DFT results

rev-vdW-DF2 predicts that S in-diffusion at the ferromagnetic Ni(100) surface (sulfur at 1.8 atoms/nm², surface-to-subsurface, from the lowest-energy surface site to the lowest-energy site 2.15–4.3 Å deep) (remark: not checked against measurements; the saddle leads to a state with a displaced host atom) has a zero-point-exclusive overall barrier height of 4.07 eV.

rev-vdW-DF2//r²SCAN+rVV10 predicts that the reaction O-H* + Sn(NMe2)4 → O-Sn(NMe2)3* + HNMe2 (first ligand exchange) on hydroxylated β-Ga2O3(010) bearing 5.8 terminal and 5.8 bridging OH groups per nm² (lateral cell size 1.37 nm²) (remark: r2SCAN+rVV10 missed its lab check on barriers; a lower path may exist; the path ends above the lowest product, and the step's own rise may be far lower) has a largest energy rise from any state to any later state along the reaction coordinate, including product desorption of 0.53 eV.

RPBE//r²SCAN+rVV10 gives the reaction O-H* + Ti(NMe2)4 → O-Ti(NMe2)3* + HNMe2 (first ligand exchange) on 4H-SiC(0001), with one OH on each top Si atom (0.98 nm² cell) (remark: r2SCAN+rVV10 missed its lab check on barriers; includes a rearrangement after desorption; on the hexagonally stacked one of this polytype's two terraces) an overall barrier height, largest energy difference between any state and a later, higher one, counting desorption of 1.83 eV.

rev-vdW-DF2//r²SCAN+rVV10 gives the reaction Ge-O-H* + Zr(NMe2)4 → Ge-O-Zr(NMe2)3* + HNMe2 (next cycle's ligand exchange; following O-H* + GeCl4 → O-GeCl3* + HCl and then O-GeCl3* + H2O → O-GeCl2(OH)* + HCl and then O-GeCl2(OH)* + H2O → O-GeCl(OH)2* + HCl and then O-GeCl(OH)2* + H2O → O-Ge(OH)3* + HCl; the grafted Ge is bonded to one O of the surface) on α-cristobalite SiO2(101) at a hydroxyl coverage of 4.9 nm⁻² (one OH per silanol Si) (lateral cell size 1.63 nm²) (remark: r2SCAN+rVV10 missed its lab check on barriers; no saddle was found; the barrier from the intact adsorbed state is unknown) a largest energy rise from any state to any later state along the reaction coordinate, including product desorption of 0.57 eV.

r²SCAN+rVV10 gives the ligand transfer F* + Al(C2H5)3 → C2H5* + AlF(C2H5)2, which hands C2H5 to a top Zr atom (originally bonded to 5 F and 3 O) on fluorinated monoclinic ZrO2(-111), with 18.0 F per nm² (1.33 nm² cell) (remark: this method missed its lab check on barriers; a higher saddle may lie on the way; a lower path may exist; a more strongly bound state lies off this path; the starting site has a lower form; the surface is metastable, as it has a lower form) a maximum energy climb along the path through desorption, from any state to a later one of 1.52 eV.

rev-vdW-DF2//r²SCAN+rVV10 predicts that the etch step (*Ge)(*GeH)2Ge• + XeF2(g) → (*Ge)(*GeH)2GeF + XeF(g) (the dangling bond taking F from XeF2) on Ge(110), with one H on each top Ge atom (1.36 nm² cell) (remark: r2SCAN+rVV10 missed its lab check on barriers; no saddle was found; other bonds change too; semilocal DFT tends to lower or remove radicals' barriers; the barrier from the intact adsorbed state is unknown) has an overall activation barrier including desorption (largest uphill energy difference from any state to a later one) of 2.32 eV.

BEEF-vdW on rescaled rev-vdW-DF2 geometries predicts that inward diffusion of O at the Al-terminated γ-TiAl(110) surface (indices of the four-atom cell, the most weakly bound atom of an adsorbed layer of 10.2 O atoms/nm² (7 per cell), with the others left on the surface, from its most stable site up to 2.15 Å deep to that 2.15 to 5 Å deep) (remark: not checked against measurements; metastable, as a structure with another adatom moved lies lower) has a zero-point-exclusive overall barrier height of 1.42 eV.

r²SCAN+rVV10 predicts that the reaction B2H6(g) → BH3* + BH3(g) (dissociative adsorption) at the two atoms of one dimer (bare Si and bare Si) on hydrogen-covered Si(001)-(2×1) surface, apart from the reaction site, with one gallium atom directly underneath that site (lateral cell area of 2.36 nm²) (remark: this method missed its lab check on barriers; a lower path may exist; no saddle was found; the path ends above the lowest product, and the step's own rise may be far lower) has an overall barrier height, largest energy difference between any state and a later, higher one, counting desorption of 1.53 eV.

HSE06-D3(BJ)//r²SCAN+rVV10 gives the ligand transfer F* + MoO2Cl2 → Cl* + MoO2FCl, which hands Cl to a top Zn atom (originally bonded to 4 F and 1 O) on fluorinated wurtzite ZnO (10-10) surface with an F coverage of 11.9 nm⁻² (A = 1.34 nm² per surface cell) (remark: r2SCAN+rVV10 missed its lab check on barriers; a lower path may exist; a more strongly bound state lies off this path; includes a rearrangement after desorption; other bonds change too; the surface is metastable, as it has a lower form) a maximum energy climb along the path through desorption, from any state to a later one of 0.42 eV.

RPBE//r²SCAN+rVV10 gives the etch step *OH + *OH → *O + H2O(g) (H2O forming from OH and a neighbouring OH; once the site has reacted with 2 HCl) on adsorbate-free, TiO2-terminated (001) slab of tetragonal SrTiO3 (A = 1.21 nm² per surface cell) (remark: not checked against measurements; a better way to the gas may need less; the initial surface may have a lower form) a maximum energy climb along the path through desorption, from any state to a later one of 0.98 eV.

r²SCAN+rVV10 predicts that the etch step (*Si)3Si• + XeF2(g) → (*Si)3SiF + XeF(g) (the dangling bond taking F from XeF2) on Si(111), with one H on each top Si atom (1.15 nm² cell) (remark: this method missed its lab check on barriers; no saddle was found; other bonds change too; semilocal DFT tends to lower or remove radicals' barriers) has an overall activation barrier including desorption (largest uphill energy difference from any state to a later one) of 2.74 eV.

r²SCAN+rVV10 on rescaled rev-vdW-DF2 geometries gives nitrogen in-diffusion at Ru(10-11) (N overlayer of areal density 10.6 nm⁻² (7 atoms per cell), most weakly held atom penetrating from its optimal site on the surface to its optimal site no more than 2.15 Å beneath it, remainder left adsorbed) (remark: not checked against measurements; metastable, as a structure with two adatoms bonded lies lower; the highest saddle may be that of a move along the surface) a zero-point-exclusive overall barrier height of 1.50 eV.